Simulation summary

Q: What does r2SCAN give for Pd3Sb [Pmmn]?
A: The R(450 nm) is 46 %, the R(550 nm) is 54 %, the R(633 nm) is 56 % and the R(650 nm) is 56 %.

Task: estimate the r2SCAN result for Y<sub>4</sub>CuIn [C2/c, no. 15].
Answer: V/N 28 Å3/atom